Calculated properties

crystal & symmetry & case & method & result \\
\hline
Sr3Ca3CoCu2Al3 & Cm & at 1 GPa & PET-OMat-S (machine-learned potential) & minimum optical phonon frequency ω_min at the Γ point (imaginary modes negative) 70.57 cm^-1 \\
In2GeTe4 & C2/m & - & TASK & density of states N(E) averaged over approximately EF ± 0.2 eV 0.112 states/eV per atom \\